DFT results

We ran DFT (r2SCAN) on Mg solute at the Σ5 (310)[001] STGB in bcc W (substituted for W, areal solute concentration 3.15 atoms/nm²) and found that its closest Mg-W approach is 2.61 angstrom, its net Bader charge of the Mg solute atom is 1.56 e and its expansion normal to the boundary relative to the clean boundary is 0.03 angstrom.